{"formula": "α-Al2O3", "sg": "R-3c", "case": "interstitial O next to interstitial O, charge -1, spin 1/2, about C1 symmetry", "xc": "hybrid DFT (HSE06)", "remark": "this charge is never the stable one", "total aluminum spin population [electrons]": -0.02, "total oxygen spin population [electrons]": 1.02}
{"formula": "AlN", "case": "point defect Nᵢ, q = 0, S = 1/2, approximate Cs symmetry", "xc": "DD-PBE0 on HSE06 geometries", "total aluminum spin population [electrons]": 0.06, "total nitrogen spin population [electrons]": 0.94}
{"formula": "Si", "case": "Crᵢ-Al_Si pair, spin-5/2 defect with charge 0 in a roughly C_3v configuration", "xc": "DD-PBE0 on HSE06 geometries", "total aluminum spin population [electrons]": 0.09, "total chromium spin population [electrons]": 3.69, "total silicon spin population [electrons]": 1.22}